## dried amorphous SiO2, with strained, exposed Si and 1.4 free OH per nm², O atom (bonded to H and C, and to Si of the surface) of intact adsorbed EtOH, coverage 0.69 per nm²
r²SCAN ΔSCF on r²SCAN+rVV10 geometries results
remark: its lab check passed, but had no case like this; one small patch, and a learned potential made the glass; the surface is metastable, as it has a lower form
BE(O 1s) relative to E_vac of the surface prior to adsorption (single-line experimental calibration): 541.19 eV
O 1s binding energy shift relative to the substrate peak: 3.02 eV
initial-state component of the O 1s binding energy shift with respect to the substrate line: 2.75 eV
O 1s XPS shift due to final-state effects, measured from the substrate's own peak: 0.27 eV

## clean (-111)-oriented monoclinic HfO2 surface, surface O atom (bonded to 3 Hf, and to Zn of the adsorbate; 0.6 Å below the adsorbate-free surface's top heavy atom) beside intact adsorbed ZnEt2, surface coverage 0.76 nm⁻²
r²SCAN ΔSCF on r²SCAN+rVV10 geometries results
remark: its lab check passed, but had no case like this
BE(O 1s) relative to E_vac of the surface prior to adsorption (single-line experimental calibration): 535.18 eV
O 1s binding energy shift relative to the substrate peak: -0.31 eV
initial-state component of the O 1s binding energy shift with respect to the substrate line: -0.25 eV
O 1s XPS shift due to final-state effects, measured from the substrate's own peak: -0.06 eV